Calculated properties

[PBE+D3(BJ)] monoclinic FeNbSe4 (Cm), atomically thin sheet, 3-layer-thick film (remark: doubtful): avg. NN distance rNN = 2.440 Å, distance between the outermost atomic planes = 15.94 Å, mean interlayer d-spacing = 6.270 Å
[GGA-PBEsol] β-lutetium pyrosilicate: static relative permittivity = 9
[GGA-PBEsol] (110) orthorhombic GeSiTi surface (F222), 6.4 Å thick: work function = 4.6 eV
[r²SCAN] (110) calcium oxide surface, 13.7 Å thick: computed energy band gap = 2.7 eV; vs lab value: bulk CaO (rocksalt, Fm-3m): band gap 6.9 eV
[r²SCAN] hexagonal Ga2Th (P6/mmm), substitutional Ta on the Th site, site fraction 1/8: a-axis length = 4.222 Å, unit-cell parameter c = 4.162 Å, average nearest-neighbor distance at the 12-coordinate dopant site = 3.134 Å, relative change in volume per atom = -3.497 %
[PBE+D3(BJ)] (11-20) trigonal cesium hexafluorostannate surface (P-3m1), 9.4 Å thick: electron affinity (EA) = 2.6 eV
[GGA-PBEsol] trigonal AlGa3In2N6 (P3m1), substitutional Ge on the N site (site 5 of 6), x_Ge = 16.7%: a-axis length = 3.335 Å, unit-cell parameter c = 17.60 Å, average nearest-neighbor distance at the 4-coordinate dopant site = 2.467 Å, relative change in volume per atom = 12.60 %
[HSE06@PBE] (100) orthorhombic CsO2Rb surface (Imm2), 10.5 Å thick: computed energy band gap = 2.4 eV